{"compound": "Ba2N2I", "space_group": "C2/c", "method": "BEEF-vdW", "volume [Å³/atom]": 28.2}
{"compound": "BaIr2Ru", "space_group": "No. 160", "method": "MACE-MPA-0 (machine-learned potential)", "elastic constant C44 [GPa]": 14.68, "Poisson's ratio (Hill average)": 0.319}
{"compound": "magnesium indium selenide", "space_group": "No. 121", "method": "r2SCAN+D3(BJ)", "remark": "doubtful: it includes the strain energy of another functional's geometry", "formation energy [eV/atom]": -0.92}
{"compound": "FrNa4Br5", "space_group": "No. 71", "method": "mBEEF", "calculated smallest direct gap [eV]": 4.706}
{"compound": "ZnSc3Ru2", "space_group": "No. 123", "method": "PET-OMat-S (machine-learned potential)", "remark": "without LO-TO splitting", "highest zone-center phonon frequency [cm-1]": 276}
{"compound": "GeSi6C", "space_group": "P3m1", "system": "+1.5% biaxial strain in the (0001) plane", "method": "GFN1-xTB (tight binding)", "remark": "without LO-TO splitting", "highest zone-center phonon frequency [cm-1]": 514}
{"compound": "MgNiP", "space_group": "I4/mmm", "method": "DFT-LDA", "density of states within about 0.2 eV of the Fermi level [states/eV per atom]": 0.258}
{"compound": "HP1-silicon disulfide", "space_group": "No. 14", "method": "HSE06+D3", "shortest distance from Si to its first shell of neighbours [Å]": 2.121, "longest distance from Si to its first shell of neighbours [Å]": 2.132}